| compound | symmetry | system | theory | remark | surface energy σ [J/m²] |
|---|---|---|---|---|---|
| La6Cu7Sb8 | R3 | (3-2-12) surface | r²SCAN | - | 0.89 |
| Ca₄CuAsS₃ | P6₃/mmc, No. 194 | (10-16) slab | r²SCAN | - | 0.99 |
| K₄B₉C₁₄N₅ | R3, No. 146 | (0001) slab | r²SCAN | may be polar | 0.46 |
| Pt₂ZnAl | P2₁, No. 4 | (001) slab | r2SCAN+rVV10 | - | 1.71 |
| PdCu₄₇Ge₆ | P1, No. 1 | (001) slab | r²SCAN | - | 1.33 |
| Nd₂Ru₅B₄ | Fmmm, No. 69 | (133) slab | r²SCAN | - | 1.97 |
| La₃IrO₆ | P2₁/c, No. 14 | (110) slab | r²SCAN | may be polar | 1.00 |
| ordered MgTe₀.₇₅Se₀.₂₅ | I-42m, No. 121 | (103) slab | r2SCAN+rVV10 | - | 0.61 |
| HfTaFeCoAs₂ | Pmn2₁, No. 31 | (021) slab, without spin polarization | r²SCAN | may be polar | 2.14 |
| Sc₂Ta₂W₃Re₂ | P-3m1, No. 164 | (10-13) slab | r2SCAN+rVV10 | - | 3.17 |
| RbZr₂S₃ | P-3m1, No. 164 | (01-12) slab | r²SCAN | - | 0.41 |
| TiSi₁₀P₁₂ | P3m1, No. 156 | (11-20) slab | r²SCAN | - | 1.33 |
| Ti₆N₅ | C2/m, No. 12 | (131) slab | r²SCAN | - | 1.64 |
| LiSrLa₃ZnSb₂O₁₂ | P2₁, No. 4 | (201) slab | r²SCAN | - | 1.13 |
| Cs2Na2PbSi11As10P2 | Pm | (001) surface | r²SCAN | - | 0.25 |
| Sr₂ThSi₄O₁₂ | P4/nbm, No. 125 | (100) slab, another termination | GGA-PBEsol | may be polar | 2.18 |
| ordered Cd₀.₅Zn₀.₅P₂ | P4₁, No. 76 | (111) slab | r²SCAN | may be polar | 0.75 |
| Ir₃PtZnGa₃ | P4mm, No. 99 | (110) slab | r²SCAN | - | 1.27 |
| Ta₃B₄ | Immm, No. 71 | (001) slab | r²SCAN | - | 3.74 |
| ThGeSe₃ | P2₁/m, No. 11 | (10-1) slab | r2SCAN+D4 | - | 0.25 |
| WAl₃ | C2/m, No. 12 | (119) slab | r²SCAN | - | 1.66 |
| Pt₄InGe₃ | Cmc2₁, No. 36 | (010) slab | r²SCAN | - | 1.16 |
| K₂OsO₃ | Immm, No. 71 | (001) slab | r2SCAN+rVV10 | - | 0.34 |
| Hf5Pd3 | P63/mcm | (11-22) surface | r²SCAN | - | 1.73 |
| AlRhF₆ | Fm-3m, No. 225 | (100) slab | r²SCAN | - | 0.71 |
| TeO₂ | P4₁2₁2, No. 92 | (104) slab | r2SCAN+rVV10 | - | 0.45 |
| MnSn | Pnma, No. 62 | (100) slab | r²SCAN | - | 0.78 |
| Zr2Ni2Sn | P42/mnm | (212) surface, no spin | r²SCAN | - | 1.77 |
| ArXe₃₅ | P-6m2, No. 187 | (11-22) slab | r2SCAN+rVV10 | - | 0.07 |
| Hf₄ReZn₃ | Pmmm, No. 47 | (110) slab | GGA-PBEsol | - | 2.20 |
| Cs2CaGeO4 | I-4 | (100) surface | r²SCAN | - | 0.61 |
| La₆Cu₅Sb₈ | P222₁, No. 17 | (121) slab | r²SCAN | - | 0.91 |